DFT results

Task: estimate the TASK on r2SCAN geometries result for Pmc2₁ MgZnO$_{2}$ with an Sb-for-Mg substitution level of 3.12% (6.6×10²⁰ cm⁻³) (ordered alloy, neutral dopants in a periodic supercell, undoped r2SCAN lattice parameters, without SOC) (remark: the same calculation in HSE06 missed its lab check).
Answer: calculated band-gap change ΔE$_{g}$ for jellium electron doping of the pure host to the same carrier concentration -0.048 eV, absorption-edge upshift ΔE (undoped host + jellium, same electron concentration n) 0.652 eV, electron optical mass in the jellium-doped pure host at equal carrier density 0.456 m_e and unscreened plasma energy E$_{p}$ of the undoped host with an equal conduction-electron density on a uniform positive background 1.41 eV